Simulation summary

PBE+D3(BJ) gives Hf3S4Se2 [P3m1] an a of 3.642 Å and a lattice parameter c of 17.57 Å. DFT (PBEsol) predicts that the TaSiC2(10-10) surface [P63mc, no. 186] (8.3 Å film) has a mean nearest-neighbour distance of 1.923 Å, a separation of the film's two opposite outermost atomic planes of 7.015 Å and a closest atom–atom distance of 1.840 Å.